Simulation summary

compound & space group & method & highest polar longitudinal optical phonon frequency [cm⁻¹] \\
\hline
GdTa7O19 & P-6c2, no. 188 & r²SCAN and HSE06 & 1001 \\
Cs3SbO4 & Pnma, no. 62 & r²SCAN and r²SCAN+rVV10 & 746 \\
LaPS4 & I41/acd, no. 142 & r²SCAN and r²SCAN+rVV10 & 584 \\
Sr2MgIrO6 & I4/m, no. 87 & r²SCAN and HSE06 & 764 \\